* ScMgZn2 (space group Fm-3m): DFT (r2SCAN) r2SCAN square-wire resistivity ρ (w = 8 nm, T = 300 K) 18.8 μΩ cm
* Ni8BeGe3 (space group Pm), element: Be: a learned potential, harmonic, on a structure that the potential relaxed and DFT didn't minimum optical mode frequency at Γ from a machine-learning force field (MLFF, imaginary modes negative) 94 cm^-1, highest Γ-point phonon frequency without LO-TO splitting (machine-learning potential) 445 cm^-1, lowest cell-doubling zone-boundary phonon frequency (MLIP, imaginary modes shown as negative) 51 cm^-1, largest imaginary phonon frequency from a machine-learning potential (given as negative, 0 if none) 0 cm^-1, upper limit of the phonon spectrum predicted by an ML potential 452 cm^-1, first moment of the normalised phonon DOS from a machine-learned potential 210 cm^-1
* In3S4 (space group R-3m): DFT (r2SCAN) enthalpy of formation -0.69 eV/atom
* Cu7Ge2 (space group P-62m), (10-10) facet: DFT-PBEsol surface energy 1.08 J/m²
* PrNdTe2 (space group R3m): r2SCAN+rVV10, from the optical spectrum intraband plasma frequency 1.94 eV
* GaSnSe (space group P-3m1): rev-vdW-DF2 enthalpy of formation -0.27 eV/atom
* Mg2Cu3Al (space group R-3m): DFT (r2SCAN) average volume per atom 14.6 Å³ per atom
* Mn2Al (space group I4/mmm): r2SCAN, for the best-conducting or the mean polarisation (remark: above a zero of ε1 at 2.23 eV that is too damped to count) lowest plasmon resonance energy (max-conductivity or avg. polarization) 16.30 eV